First-principles data

A (001)-oriented surface of YZrGa (I4/mmm, #139) was studied in DFT-PBEsol, where its WF equals 3.0 eV.

A (011)-oriented surface of Cu21Ag19 (P1, #1) was studied in DFT-r2SCAN, where its γ_surf equals 1.1 J/m2.

Within r2SCAN+rVV10, ordered InSe0.75S0.25 (P63/mmc, #194) is found to have a magnetic moment of 0.0 μB per atom.

A (100)-oriented surface of Pd8InSb2 (C2/m, #12) (slab: large) was studied in learned potential, on a structure that it relaxed and DFT didn't, where its OH adsorption energy E_ads by machine-learned force field (MLFF-optimised geometry, not re-optimised with DFT) equals 0.54 eV, its OOH adsorption energy E_ads by machine-learned force field (MLFF-optimised geometry, not re-optimised with DFT) equals 4.13 eV and its OCH3 adsorption energy E_ads by machine-learned force field (MLFF-optimised geometry, not re-optimised with DFT) equals 0.35 eV.

Within r2SCAN with spin-orbit coupling, TlIn5Se7 (P21/m, #11) (temperature: 300, doping: 20) is found to have a conductivity effective mass at an electron concentration of 10²⁰ cm⁻³ and 300 K of 0.43 m0, a peak thermoelectric power factor (PF) for electrons at room temperature with a constant relaxation time of 10 fs of 3.1 μW/(cm K²), a doping-optimised n-type power factor along the most favourable axis at room temperature for a 10 fs scattering time of 5.3 μW/(cm K²), a conductivity effective mass at a hole concentration of 10²⁰ cm⁻³ and 300 K of 0.66 m0, a p-type power factor maximised over carrier concentration at room temperature for a 10 fs scattering time of 2.9 μW/(cm K²) and a maximum p-type power factor along the best axis at room temperature (τ = 10 fs) of 4.4 μW/(cm K²).

AgCdInSe3 (Cm) was studied in DFT-HSE06, where its Nv*K* for holes (HSE06) equals 3.4, its minimum effective mass of holes over all directions at the HSE06 level equals 0.21 m0, its largest principal hole effective mass (HSE06) equals 43.49 m0, its minimum vertical separation between the two highest valence bands near the VBM (HSE06) equals 0.26 eV, its assured hole Fermi surface complexity factor (HSE06) equals 2.9 and its assured hole density-of-states effective mass (HSE06) equals 0.95 m0.

Within DFT-HSE06, La2Ta2O7Cl2 (C2/m, #12) is found to have a calculated Eg^dir of 4.58 eV and a calculated Eg (with SOC) of 4.49 eV.

Copper at an interstitial site in Ag2HgSiTe4 (I-42m, #121) was studied in a hydrogen-like model (on r2SCAN's band mass) (remark: a hydrogen-like estimate), where its donor ionization energy ΔED from the conduction band edge equals 0.00 eV and its distance of the deepest charge transition level from the closer band edge equals 0.00 eV.

La2Cu2Al (Immm, #71) was studied in DFT-r2SCAN, where its calculated energy gap equals 0.0 eV.

Within HSE06 with spin-orbit coupling where it matters, at 300 K, MgZn2S3 (Cmc21, #36) is found to have a valence-band DOS effective mass md* from HSE06 of 1.73 m0.

CaRh2Ge2 (I4/mmm, #139) was studied in DFT-r2SCAN, where its magnetic moment equals 0.0 μB per atom.

The (011) surface of ZrAsSe (Immm) was studied in DFT-r2SCAN, where its γ_surf equals 0.5 J/m2.

A (010)-oriented surface of ScGa2 (Cmmm, #65) was studied in DFT-r2SCAN, where its r2SCAN molecular adsorption energy of H2O equals -0.87 eV.

Within DFT-r2SCAN, Li3Zn2SbO6 (C2/m, #12) is found to have a D_calc of 5.32 g cm⁻³, a signed distance to the hull of all other phases (positive above) of 13 meV/atom and a cohesive energy (E_coh) of 4.15 eV atom⁻¹.

A (100)-oriented surface of sulvanite-type Cu3NbS4 was studied in r2SCAN+rVV10, where its semi-local DFT electron affinity (EA) equals 2.99 eV and its ionization potential (semilocal DFT) equals 4.82 eV.

zinc-blende AlN was studied in G0W0@r2SCAN, where its calculated Eg,dir − Eg (G0W0, no excitonic effects) equals 0.95 eV.

Pa3Mn2Al3 (Cmcm, #63) was studied in DFT-r2SCAN, where its ΔEf equals -0.1 eV atom⁻¹.

A (10-1)-oriented surface of BeSnAsP (Cc, #9) was studied in r2SCAN+rVV10, where its γ_surf equals 1.1 J/m2.

Within HSE06's gap, shifted by Allen-Heine-Cardona theory (r2SCAN) and a learned potential's expansion (of a structure that only it relaxed), zircon (ZrSiO4) is found to have a band gap energy Eg at room temperature (phonons calculated with r2SCAN) of 5.70 eV.

Within DFT-r2SCAN, NbBe8Sn3Si4As16 (I-4, #82) is found to have a ΔEf of -0.2 eV atom⁻¹.

TiNbSbO6 (Cc, #9) was studied in DFT-HSE06, where its calculated Eg^dir equals 3.51 eV, its calculated Eg (with SOC) equals 3.48 eV, its D_calc equals 5.37 g cm⁻³ and its signed distance to the hull of all other phases (positive above) equals 19 meV/atom.

Within DFT-r2SCAN, a (133)-oriented surface of Ca2TmCu6Ge6 (Fmmm, #69) is found to have a ΔE_H2O* (r2SCAN) of -0.86 eV, a ΔE_NH3* (r2SCAN) of -1.08 eV and a ΔEad(H2O) − ΔEad(NH3) from DFT with r²SCAN of 0.221 eV.

Within r2SCAN+rVV10, K2MnS2 (Ibam, #72) is found to have a magnetic moment of 0.0 μB per atom.

murdochite-type Ni6MnO8 (Fm-3m) was studied in r2SCAN+U (remark: the magnetic order is undecided), where its largest site-resolved magnetic moment equals 2.67 Bohr magnetons, its volume magnetization μ0M equals 0.24 T and its magnetic energy difference ΔE = E_other − EFM (lowest-energy other order) equals -93 meV per magnetic atom.

Within DFT-r2SCAN, Ta2Nb2Ru (R-3m, #166) is found to have a D_calc of 12.73 g cm⁻³, a signed distance to the hull of all other phases (positive above) of -5 meV/atom, a cohesive energy (E_coh) of 7.27 eV atom⁻¹ and a total density of states (TDOS) at EF of 0.52 per eV per atom.

Within DFT-r2SCAN, a (10-1)-oriented surface of Ti5MoN6 (C2/m, #12) is found to have a γ_surf of 1.4 J/m2.

Within DFT-r2SCAN, a (011)-oriented surface of PbNi4O8 (P-1, #2) is found to have a γ_surf of 0.6 J/m2.

Y4CSe3 (I4/mmm) was studied in DFT-r2SCAN, where its magnetic moment equals 0.0 μB per atom.

A (110)-oriented surface of Fe7Pt (Im-3m, #229) was studied in DFT-r2SCAN, where its γ_surf equals 2.4 J/m2.

A (011)-oriented surface of La2Ni2Ag (Immm, #71) (treated as non-magnetic) was studied in r2SCAN+rVV10, where its γ_surf equals 1.1 J/m2.

Within DFT-r2SCAN, a (100)-oriented surface of Ba4Sn11NbO16 (Pm, #6) is found to have a γ_surf of 0.4 J/m2.

Within DFT-r2SCAN, ordered Ga2Ge0.25Si1.75O7 (P1, #1) is found to have a magnetic moment of 0.0 μB per atom.